Q: What does DFT-PBE give for Al4ZrC4 (space group P-3m1) (at 4 GPa)?
A: The density of states within about 0.4 eV of the Fermi level is 0.120 states/eV per atom.

Q: What does r²SCAN+rVV10 give for ordered ZrW0.5Mo0.5S4 (space group Pm) (+3% biaxial strain in the (001) plane)?
A: The density of states within about 0.4 eV of the Fermi level is 0.532 states/eV per atom.

Task: estimate the DFT (LDA) result for Si2CGe (space group P3m1).
Answer: density of states within about 0.4 eV of the Fermi level 0.191 states/eV per atom

Task: estimate the PBE+D3 result for ordered Sn0.5Ge0.5Se2 (space group P-3m1) (+4.5% shear strain between [0001] and [1-100]).
Answer: density of states within about 0.4 eV of the Fermi level 0.275 states/eV per atom, energy relative to the unstrained cell -0.921 meV/atom and shear stress -0.031 GPa